Calculated properties

| Crystal | Space group | observed | Method | Remark | Result |
|---|---|---|---|---|---|
| Pr3OsO7 | Cmcm | - | r2SCAN and PBEsol+U | has imaginary modes | clamped-ion dielectric permittivity ε(∞) 5.96; refractive index (RI) 2.44; double refraction 0.146; below-bandgap Fresnel reflectance 0.175; electronic polarisability 23.5 Å³ per formula unit; highest infrared-active longitudinal optical mode frequency 673 cm^-1 |
| Mn2GaCrO6 | P1, #1 | - | r2SCAN+U and HSE06 | - | clamped-ion dielectric permittivity ε(∞) 5.33; ionic part of the relative permittivity 7.72; refractive index (RI) 2.31; double refraction 0.201; below-bandgap Fresnel reflectance 0.157; electronic polarisability 14.1 Å³ per formula unit |
| BaAg2S2 | P-3m1, #164 | - | HSE06 | - | clamped-ion dielectric permittivity ε(∞) 5.94; refractive index (RI) 2.44; double refraction 0.009; below-bandgap Fresnel reflectance 0.175; electronic polarisability 17.9 Å³ per formula unit |
| ullmannite-type BiIrTe | - | - | HSE06 | - | clamped-ion dielectric permittivity ε(∞) 20.7; refractive index (RI) 4.55; double refraction 0.000; below-bandgap Fresnel reflectance 0.409; electronic polarisability 14.7 Å³ per formula unit |
| wurtzite-derived Mg2SbN3 | Cmc21, #36 | - | r2SCAN | - | clamped-ion dielectric permittivity ε(∞) 4.99; ionic part of the relative permittivity 3.93; refractive index (RI) 2.23; double refraction 0.104; below-bandgap Fresnel reflectance 0.146; electronic polarisability 11.0 Å³ per formula unit |
| BaMnSi3O9 | P-6c2, #188 | - | r2SCAN+U and HSE06 | - | clamped-ion dielectric permittivity ε(∞) 3.19; ionic part of the relative permittivity 5.35; refractive index (RI) 1.78; double refraction 0.048; below-bandgap Fresnel reflectance 0.079; electronic polarisability 18.2 Å³ per formula unit |
| RbAg2FeV2O8 | P-3 | - | HSE06 | - | clamped-ion dielectric permittivity ε(∞) 4.38; refractive index (RI) 2.09; double refraction 0.037; below-bandgap Fresnel reflectance 0.125; electronic polarisability 24.3 Å³ per formula unit |
| Na2Mg(SO4)2·4H2O | P21/c | refractive index = 1.486 (bloedite, at 589 nm), size of the birefringence = 0.004 (bloedite, single crystal, at 589 nm) | r2SCAN | - | clamped-ion dielectric permittivity ε(∞) 2.23; ionic part of the relative permittivity 3.27; refractive index (RI) 1.49; double refraction 0.005; below-bandgap Fresnel reflectance 0.039; electronic polarisability 17.0 Å³ per formula unit |